Computed values

r2SCAN run on YScV2O8 [I-4], biaxial ε_∥ = +0.75%, (001) plane (remark: without LO-TO splitting) finished: top zone-centre optical mode = 835 cm⁻¹
r²SCAN+rVV10 run on Pb5SnS5Te [P3m1], biaxial ε_∥ = -3%, (11-20) plane (remark: without LO-TO splitting) finished: top zone-centre optical mode = 248 cm⁻¹
PBEsol run on Co2Zn2Ge [P-3m1] (remark: without LO-TO splitting) finished: top zone-centre optical mode = 296 cm⁻¹
SevenNet-0 (machine-learned potential) run on MgCdO2 [I-42d] (remark: without LO-TO splitting) finished: top zone-centre optical mode = 507 cm⁻¹
MACE-MPA-0 (machine-learned potential) run on AlB2-type CrB2 (remark: without LO-TO splitting) finished: top zone-centre optical mode = 917 cm⁻¹
HSE06 run on Hf2MnRh [P4/mmm] (remark: without LO-TO splitting) finished: top zone-centre optical mode = 255 cm⁻¹
PBEsol run on PbSnSeS [Pmm2], +2% biaxial strain in the (100) plane (remark: without LO-TO splitting) finished: top zone-centre optical mode = 200 cm⁻¹
PBEsol run on In4AlN5 [R3m] (remark: without LO-TO splitting) finished: top zone-centre optical mode = 736 cm⁻¹
PET-MAD-S 1.6 (machine-learned potential) run on InAl3P2As2 [P3m1] (remark: without LO-TO splitting) finished: top zone-centre optical mode = 437 cm⁻¹
PBEsol run on NiAg2In [I4/mmm] (remark: without LO-TO splitting) finished: top zone-centre optical mode = 181 cm⁻¹
PBEsol run on BaSr3Pd [I4mm] (remark: without LO-TO splitting) finished: top zone-centre optical mode = 135 cm⁻¹
PET-MAD-S 1.6 (machine-learned potential) run on La3YSc4Sb4 [I4mm], shear strain of +1.8% between the [001] and [100] directions (remark: without LO-TO splitting) finished: top zone-centre optical mode = 237 cm⁻¹
PET-OMAD-S (machine-learned potential) run on In2BiSbS6 [Pmn21] (remark: without LO-TO splitting) finished: top zone-centre optical mode = 310 cm⁻¹
SevenNet-l3i5 (machine-learned potential) run on Ni2InAuSn2 [P-4m2] (remark: without LO-TO splitting) finished: top zone-centre optical mode = 183 cm⁻¹
r2SCAN run on MgMoIr2 [P4/mmm] (remark: without LO-TO splitting) finished: top zone-centre optical mode = 314 cm⁻¹
r2SCAN run on CuAlSnSe4 [I-4], biaxially strained by +2% in the (001) plane, cell otherwise fixed (remark: without LO-TO splitting) finished: top zone-centre optical mode = 335 cm⁻¹